Simulation summary

Task: estimate the r2SCAN result for ScPtO4 (space group P-1).
Answer: calculated band gap 0.0 eV

Task: estimate the PBEsol+SOC result for Nb substituting for Mo in MoFeIr6 (space group P4/mmm) (1 in 4) (remark: not the ground state).
Answer: mean density of states in a window of roughly ±0.4 eV centred on EF 0.872 states/eV per atom, net spin magnetisation per cell 13.35 Bohr magnetons, highest spin moment of any atom 2.819 Bohr magnetons and maximum on-site orbital magnetic moment (absolute value) 0.095 Bohr magnetons

Task: estimate the PBEsol result for the (001) face of Nb2O3 (space group C2/c) (9.2-Å-thick slab).
Answer: calculated band gap 0.0 eV

Q: What does optB88-vdW give for Sr3Au2 (space group R-3)?
A: The mean density of states in a window of roughly ±0.4 eV centred on EF is 0.675 states/eV per atom.

Task: estimate the HSE06 result for the (110) face of CuSnBiTe3 (space group P21/m) (7.7-Å-thick slab).
Answer: calculated band gap 1.1 eV

Task: estimate the PBEsol result for Co6Cu (space group C2/m).
Answer: minimum distance between any two atoms 2.420 angstrom

Task: estimate the HSE12 result for LaRh6Se8 (space group R-3).
Answer: mean density of states in a window of roughly ±0.4 eV centred on EF 0.290 states/eV per atom

Q: What does HISS give for a slab model of the (10-11) surface of Ta5Nb2Ni6 (approximately 8 Å thick, indexed in the ordered unit cell, with Mo on the outermost Nb sites)?
A: The mean density of states in a window of roughly ±0.2 eV centred on EF is 0.655 states/eV per atom.

Q: What does PBEsol give for manganese on the copper site (Mn(Cu)) in La2Pd2Cu (space group C2/m) (1 in every 6 substituted)?
A: The mean density of states in a window of roughly ±0.4 eV centred on EF is 0.779 states/eV per atom, the spin polarisation near the Fermi level is -3.79 %, the net spin magnetisation per cell is 3.8 Bohr magnetons and the highest spin moment of any atom is 3.732 Bohr magnetons.

Task: estimate the PBEsol result for the (100) surface of LaRuPdSi2 (space group I-4m2) (8.2 Å film).
Answer: work function Φ 4.0 eV

Q: What does r2SCAN give for SrGeF (space group R-3m)?
A: The volume per atom is 21 Å³/atom.

Task: estimate the MS1 result for Cr substituting for V (next to 1 Rh and 13 V) in V7Rh (space group I4/mmm) (1 in 28).
Answer: mean density of states in a window of roughly ±0.4 eV centred on EF 0.948 states/eV per atom

Task: estimate the r2SCAN result for the (11-20) face of YZnAsO (space group R-3m) (5.9-Å-thick slab).
Answer: γ_surf 0.9 J m-2

Task: estimate the PBEsol result for neutral carbon on the boron site (C(B)) in UB2C (space group Pmma) (calculated in a cell of 32 atoms).
Answer: mean density of states in a window of roughly ±0.4 eV centred on EF 0.979 states/eV per atom

Q: What does HISS give for the (101) face of Nb5VW4 (space group P4/mmm) (9.4-Å-thick slab)?
A: The work function Φ is 3.8 eV.

Q: What does TM give for the (110) face of Ca4Mg (space group I4/m) (6.8-Å-thick slab)?
A: The mean density of states in a window of roughly ±0.2 eV centred on EF is 1.311 states/eV per atom.

Task: estimate the r2SCAN result for copper on the magnesium site (Cu(Mg)) in BaCaMg (space group I4mm) (1 in every 9 substituted).
Answer: mean density of states in a window of roughly ±0.4 eV centred on EF 1.017 states/eV per atom

Task: estimate the sX-LDA result for HfGe (space group Fm-3m).
Answer: mean density of states in a window of roughly ±0.4 eV centred on EF 0.218 states/eV per atom

Q: What does PBEsol give for a neutral Li interstitial in SrCa4S5 (space group C2/m) (30-atom cell, from the pure elements)?
A: The E_f is 0.8 eV.

Q: What does r2SCAN+D3(BJ) give for a free-standing 2D crystal of HfVS2Se2 (space group Pm) (2L)?
A: The magnetic moment per atom is 0.2 μ_B/atom.

Task: estimate the HSE06 result for silver on the copper site (Ag(Cu)) in ScCuHfSe4 (space group Imma) (1 in every 4 substituted).
Answer: calculated largest energy gap near the Fermi level 0.743 eV and calculated highest occupied to lowest unoccupied eigenvalue gap 0.743 eV

Q: What does HSE06 give for Hf4NbC2N3 (space group I4mm)?
A: The mean density of states in a window of roughly ±0.2 eV centred on EF is 0.273 states/eV per atom.

Q: What does r2SCAN+SOC give for the (101) surface of CaAu4Ag2 (space group I4/mmm) (8.5 Å film) (remark: doubtful: it includes the strain energy of another functional's geometry)?
A: The γ_surf is 1.0 J m-2.

Q: What does BLYP give for the (10-10) face of RuIr3 (space group R-3m) (7.8-Å-thick slab) (remark: doubtful: it includes the strain energy of another functional's geometry)?
A: The γ_surf is 2.3 J m-2.

Task: estimate the PET-OMAD-S (machine-learned potential) result for the (100) face of LaPtBN (space group P4/nmm) (7.6-Å-thick slab).
Answer: γ_surf 1.3 J m-2

Task: estimate the HSE06 result for strontium on the calcium site (Sr(Ca)) (20-fold site) in Ca3Pd2Au7 (space group C2/m) (1 in every 9 substituted).
Answer: substitutional energy -0.2 eV

Task: estimate the LDA result for the (110) surface of VCo2Ga (space group Fm-3m) (6.0 Å film).
Answer: magnetic moment per atom 0.0 μ_B/atom

Q: What does r2SCAN-L give for Ga2AlNAs2 (space group Cm)?
A: The mean density of states in a window of roughly ±0.4 eV centred on EF is 0.031 states/eV per atom.

Task: estimate the r2SCAN result for Y5RuAg4 (space group P4/mmm).
Answer: ΔEf -0.4 eV/atom

Q: What does MS-B86bl give for Y4As2PSb (space group Cmmm) (remark: doubtful: it includes the strain energy of another functional's geometry)?
A: The excess enthalpy over a mechanical mixture of Cmmm Y4As3Sb and Cmmm Y4P3Sb is -7.832 meV/atom.

Task: estimate the r2SCAN result for the (110) face of GdPd2In (space group Fm-3m) (4.8-Å-thick slab).
Answer: spin polarisation near the Fermi level 28.02 % and highest spin moment of any atom 6.841 Bohr magnetons

Q: What does HSE03 give for the (100) face of WCoNi2 (space group I4/mmm) (3.5-Å-thick slab)?
A: The calculated band gap is 0.0 eV.